Simulation summary

The 36 Ga atoms in a-In–Ga–Zn–O with cation ratio In:Ga:Zn = 2:3:1 (pristine, quenched model 4) was studied in r²SCAN with semicore states (remark: such values missed their lab check; a learned potential made the glass), where its mean size of the quadrupole coupling C_Q of ⁷¹Ga (over all) equals 14.8 MHz, its mean size of the quadrupole coupling C_Q of ⁷¹Ga (over the 24 bonded to 4 O) equals 15.0 MHz and its mean size of the quadrupole coupling C_Q of ⁷¹Ga (over the 10 bonded to 5 O) equals 14.9 MHz.
Within r²SCAN with semicore states, the 36 Ga atoms in amorphous In-Ga oxide (In:Ga = 1:1) (defect-free, quenched sample 5) (remark: such values missed their lab check; a learned potential made the glass) is found to have a mean size of the quadrupole coupling C_Q of ⁷¹Ga (over all) of 17.6 MHz, a mean size of the quadrupole coupling C_Q of ⁷¹Ga (over the 23 bonded to 4 O) of 19.0 MHz and a mean size of the quadrupole coupling C_Q of ⁷¹Ga (over the 11 bonded to 5 O) of 15.6 MHz.
The 21 Ga atoms in a-In–Ga–Zn–O with cation ratio In:Ga:Zn = 1:3:6 (pristine, quenched model 5) was studied in r²SCAN with semicore states (remark: such values missed their lab check; a learned potential made the glass), where its mean size of the quadrupole coupling C_Q of ⁷¹Ga (over all) equals 17.3 MHz, its mean size of the quadrupole coupling C_Q of ⁷¹Ga (over the 15 bonded to 4 O) equals 16.2 MHz and its mean size of the quadrupole coupling C_Q of ⁷¹Ga (over the 6 bonded to 5 O) equals 20.1 MHz.
The 48 Ga atoms in a-Ga-Zn-O (cation ratio Ga:Zn = 2:1) (pristine, quenched model 7) was studied in r²SCAN with semicore states (remark: such values missed their lab check; a learned potential made the glass), where its mean size of the quadrupole coupling C_Q of ⁷¹Ga (over all) equals 18.2 MHz, its mean size of the quadrupole coupling C_Q of ⁷¹Ga (over the 42 bonded to 4 O) equals 17.9 MHz and its mean size of the quadrupole coupling C_Q of ⁷¹Ga (over the 6 bonded to 5 O) equals 20.4 MHz.
Within LAK on r²SCAN geometries, the 18 Ga atoms in a-In-Ga-O (cation ratio In:Ga = 3:1) (pristine, quenched model 5) (remark: such values missed their lab check; a learned potential made the glass) is found to have a mean size of the quadrupole coupling C_Q of ⁷¹Ga (over all) of 14.6 MHz, a mean size of the quadrupole coupling C_Q of ⁷¹Ga (over the 9 bonded to 4 O) of 16.5 MHz and a mean size of the quadrupole coupling C_Q of ⁷¹Ga (over the 7 bonded to 5 O) of 12.9 MHz.